According to optB86b-vdW, the (10-11) surface of Y2Ga3Al3 [R-3m] (10.4 Å film) has a calculated band gap Eg of 0.00 eV. According to r2SCAN+SOC, PdAu₃In [No. 63] has a calculated band gap Eg of 0.00 eV.